compound & symmetry & case & functional & remark & result \\
\hline
CdIn2SnO6 & R3 & +3% uniaxial strain along [1-100], other dimensions held & GGA-PBEsol & doubtful: two programs disagree under PBEsol & energy relative to the unstrained cell 9.118 meV/atom \\
Sr$_{2}$TaNbO$_{7}$ & Cm, No. 8 & biaxial ε$_{∥}$ = -1.5%, (001) plane & GGA-PBEsol & - & energy relative to the unstrained cell 2.407 meV/atom; mean in-plane stress, positive in tension -1.482 GPa \\